compound; symmetry; system; functional; remark; result
MgAu2Bi; P4/mmm; neutral Mg-on-Au antisite, 32-atom cell; HSE06; doubtful; density of states within about 0.4 eV of the Fermi level 0.286 states/eV per atom
NaO6Sr3Ta; R-3c, rhombohedral; neutral Ta_Na, 44-atom cell, from the pure elements; r2SCAN+D3(BJ)-ATM; -; formation energy 3.66 eV
Se2Zr3; I4/mmm, tetragonal; (100) surface plane, 3.7 Å film; r2SCAN; -; surface energy 1.64 J/m²
NiAs-type CuSn; -; Sc_Sn, 1 in 16; r2SCAN; doubtful; substitution energy -0.58 eV
C3CoN3Sr3; P6_3/m, hexagonal; -; r2SCAN+rVV10; -; volume 17.4 Å³ per atom
ordered GaAs0.75Sb0.25; I-42m, tetragonal; Si_Ga, 1 in 20; LDA; -; computed gap between filled and empty levels 0.000 eV
MgZrO3 (magnesium zirconate); Pnma, orthorhombic; -; HSE06+BSE; -; "binding energy of the lowest direct exciton 0.614 eV; energy of the lowest bright exciton 5.090 eV; refractive index at 589 nm with excitons 2.075"
MnScSi; P4/nmm, tetragonal; -; PBEsol; -; "transverse speed of sound in a polycrystal 3.653 km/s; elastic Debye temperature 486.2 K"
TaNb6Ru7; C2/m; -; PET-OMat-S (machine-learned potential); -; "shear modulus (Hill average) 87.58 GPa; Young's modulus (Hill average) 233.0 GPa; Poisson's ratio (Hill average) 0.330; longitudinal speed of sound in a polycrystal 5.702 km/s; transverse speed of sound in a polycrystal 2.872 km/s; elastic Debye temperature 379.3 K"
ordered Hg0.5Zn0.5S; -; (100)-oriented film, about 10 Å thick (on the ordered crystal's own axes), with Te for the outermost S; r2SCAN; -; electron affinity 3.99 eV
InMg2Pd9; P4/mmm, tetragonal; neutral In_Pd (site 4 of 4), 24-atom cell, from the pure elements; PET-MAD-S 1.6 (machine-learned potential); -; formation energy -0.83 eV
Ag3Ti2; P4/nmm, tetragonal; (110) surface plane, 7.1 Å film; r2SCAN; -; work function 4.26 eV
Ni12Sb3Zn; P4/mmm, tetragonal; Ag_Ni (site 3 of 5), 8.33% Ag; TM; -; density of states within about 0.4 eV of the Fermi level 0.786 states/eV per atom
Au2RhSr8; C2/m, monoclinic; (010) surface plane, 9.6 Å film; BEEF-vdW; -; density of states within about 0.2 eV of the Fermi level 0.622 states/eV per atom
AsCu3Se4; P-43m, cubic; -; r2SCAN; -; density of states within about 0.4 eV of the Fermi level 0.438 states/eV per atom
ordered MoSSe0.5Te0.5; C2/m, monoclinic; -; HSE06+D3; -; "lattice constant a 27.07 Å; lattice constant b 3.251 Å; lattice constant c 5.589 Å; density 6.323 g/cm³; mean distance to the nearest neighbour 2.450 Å; β of the conventional cell 98.84 °"
CrO2 (chromium dioxide); Pnma, orthorhombic; -; PBEsol+DMFT; -; "largest lasting moment of a d shell in the paramagnet 1.952 μB; largest instantaneous moment of a d shell 2.366 μB"
Zr3Ti2N5; I4/mmm; -; r2SCAN+D3(BJ)-ATM; -; density of states within about 0.4 eV of the Fermi level 0.405 states/eV per atom
A15 Mo3Al; Pm-3n; Ti substituting for Al, 1 in 8; PBEsol; -; density of states within about 0.4 eV of the Fermi level 0.462 states/eV per atom
Hf2MoSi2Ti; P2_1/m, monoclinic; (100) surface plane, 13.8 Å film; HSE06; doubtful: it includes the strain energy of another functional's geometry; surface energy 2.65 J/m²
ordered MgZr0.5Ti0.5; P4mm, tetragonal; (110) surface plane, 10.5 Å film; r2SCAN+D3(BJ); -; surface energy 1.62 J/m²
monoclinic Pt3Si; -; (010) surface plane, 11.7 Å film; vdW-DF2; -; density of states within about 0.2 eV of the Fermi level 0.501 states/eV per atom
ordered Ga0.5Al0.5P0.5Sb0.5; P3m1, trigonal; neutral V_Al (next to 1 P and 3 Sb), 48-atom cell, from the pure elements; PET-OMat-S (machine-learned potential); -; formation energy 1.97 eV
Ag8Ga2Sb; C2/m, monoclinic; -; r2SCAN; -; formation energy 0.04 eV per atom
Pt5Au; P4/mmm; -; r2SCAN; -; computed band gap 0.00 eV
Au6Cu7; R-3m, rhombohedral; -; PBEsol; -; formation energy 0.00 eV per atom
C6MoNbW4; P-6m2, hexagonal; neutral Mo_W (site 2 of 2), 48-atom cell, from the pure elements; SG4; doubtful: it includes the strain energy of another functional's geometry; formation energy 0.03 eV
SrMgPd4Sn2; R-3m; (11-20) surface, 4.5 Å film; HSE12s; doubtful: it includes the strain energy of another functional's geometry; surface energy 0.88 J/m²
Hf2N3Zn3Zr16; P1, triclinic; close pair; HSEsol; -; density of states within about 0.4 eV of the Fermi level 0.599 states/eV per atom
Pb4S4SeSn; C2/m, monoclinic; neutral Sn_i, 30-atom cell; r2SCAN; -; largest shift of a host atom 1.242 Å
BaIn5Rh2; -; (010)-oriented film, about 8 Å thick (on the ordered crystal's own axes), with Ga for the outermost In; PBEsol; -; density of states within about 0.2 eV of the Fermi level 0.530 states/eV per atom
Ta2W2S7Se; Cm; -; LDA; -; density of states within about 0.4 eV of the Fermi level 0.306 states/eV per atom